First-principles data

compound, case, functional, remark, core-level F 1s binding-energy shift (relative to F bonded to B in gaseous BF3) [eV]
clean (001)-oriented monoclinic HfO2 surface, "F atom (in BF2; bonded to B) of reacted BF3 (split into BF2 (on Hf and O) and F (on Hf)), 0.95 nm⁻² coverage", HSE06 ΔSCF on r2SCAN+rVV10 geometries, "not checked against measurements; the surface is metastable, as it has a lower form; other products may be lower", -3.59